Computed values

1. Hf5Mn6Fe4 (I41/a): r²SCAN maximum local moment m_max 2.95 Bohr magnetons, magnetization 0.60 T, absolute DOS spin polarization at EF 3 %, FM stabilisation energy against the most favourable competing order -47 meV per magnetic atom